Calculated properties

RPBE on r2SCAN geometries run on substitutional Al on the W site in amorphous W64B20N16, mean of the per-site values (remark: not checked against measurements; a learned potential made the glass; other atoms move most in some hops; only 2 sites gave a value; sites were chosen for an easy hop of the host's atom) finished: vacancy-mechanism activation energy referenced to W self-diffusion, ΔEm − Eb with Eb positive for attraction = -0.79 eV
r²SCAN run on substitutional Hf on the W site in amorphous Ni55W45, mean of the per-site values (remark: this method missed its lab check; a learned potential made the glass; only 1 site gave a value; sites were chosen for an easy hop of the host's atom) finished: vacancy-mechanism activation energy referenced to W self-diffusion, ΔEm − Eb with Eb positive for attraction = -0.97 eV